{"formula": "an extra Na atom in amorphous ZrB2", "case": "relaxed from the largest voids, mean over sites", "xc": "r2SCAN", "remark": "this method missed its lab check; a learned potential made the glass; single hops understate the barrier to diffusion", "min E_m (single hop) [eV]": 2.73, "solution energy at the saddle point of the lowest-barrier hop, relative to bulk Na [eV]": 4.80}
{"formula": "P_i in amorphous TaB₂", "case": "initially placed in the largest voids and relaxed, averaged over sites", "xc": "RPBE on r2SCAN geometries", "remark": "the same calculation in r2SCAN missed its lab check; a learned potential made the glass; single hops understate the barrier to diffusion", "min E_m (single hop) [eV]": 1.62, "solution energy at the saddle point of the lowest-barrier hop, relative to bulk P [eV]": 2.79}
{"formula": "Sb_i in amorphous Cu₅₀Ta₅₀", "case": "initially placed in the largest voids and relaxed, averaged over sites", "xc": "PBEsol on r2SCAN geometries", "remark": "the same calculation in r2SCAN missed its lab check; a learned potential made the glass; single hops understate the barrier to diffusion", "min E_m (single hop) [eV]": 1.13}
{"formula": "Li_i in amorphous Ru₇₀Ta₃₀", "case": "initially placed in the largest voids and relaxed, averaged over sites", "xc": "RPBE on r2SCAN geometries", "remark": "the same calculation in r2SCAN missed its lab check; a learned potential made the glass; single hops understate the barrier to diffusion", "min E_m (single hop) [eV]": 1.14}